Simulation summary

PBEsol predicts that trigonal N4RuTa3 (space group No. 164) (keeping the Mo3RuN4 lattice) has an average nearest-neighbor distance of 2.145 Å and an average Ta-site bond length (6 nearest neighbors) of 2.163 Å.
LC-ωPBE gives monoclinic Ge3Si2Sn (space group No. 8) (+1% (001) biaxial strain) a calculated E_gap of 4.84 eV.
HSE06 gives ZrNbAlC (space group P-6m2) (remark: doubtful: it includes the strain energy of another functional's geometry) a ΔE_f of -0.73 eV per atom.
HSE06+D3(BJ) gives trigonal S2Se4Sn2Zr (space group No. 156) (-2.4% strain applied along the [0001] axis) a V/N of 23.0 Å3/atom.
r2SCAN predicts that tetragonal Al2KLiSi2 (space group No. 99) has a ΔE_f of -0.15 eV per atom.
HSE03 gives orthorhombic AgMo3NbTa (space group No. 35) an electronic DOS in a window of about ±0.2 eV centered on the Fermi energy of 0.684 states/eV per atom.
HSE06 gives tetragonal Cd2GeSc (space group No. 123) a calculated E_gap of 0.00 eV.
HLE17 gives tetragonal GeO4Ti (space group No. 119) (+2% (001) biaxial strain) a calculated direct band gap of 2.533 eV.
PBEsol predicts that trigonal Cs2Mg2O7Si2 (space group No. 162) (remark: without LO-TO splitting) has a highest-frequency Γ mode without LO–TO splitting of 849 cm-1.
PBEsol predicts that hexagonal C2STa3 (space group No. 194) has a calculated E_gap of 0.00 eV.
r2SCAN predicts that tetragonal AgF8LaMg2 (space group No. 139) has a theoretical density of 4.885 g/cm³, an average nearest-neighbor distance of 2.244 Å, an a-axis lattice constant of 5.208 Å, a unit-cell edge length c of 11.21 Å and an average Mg-site bond length (8 nearest neighbors) of 2.206 Å.
MACE-MPA-0 (machine-learned potential) predicts that Ba2TaSnO6 (space group Fm-3m) has a ΔE_f of -2.69 eV per atom.
r2SCAN predicts that PdCd2Au (space group Fmmm) has an average bond length from Cd to its 12 closest atoms of 2.944 Å.
PET-MAD-S 1.6 (machine-learned potential) gives trigonal CF2Y2 (space group No. 164) a V/N of 14.8 Å3/atom.
r2SCAN gives monoclinic AuBaNaSe2 (space group No. 13) a lowest optical-branch frequency at the BZ center (negative for an imaginary mode) of 39.73 cm-1, an average high-frequency dielectric constant of 5.076 and a n_∞ (orientational average) of 2.253.
BEEF-vdW gives YRhZn (space group Cmcm) a ΔE_f of -0.71 eV per atom.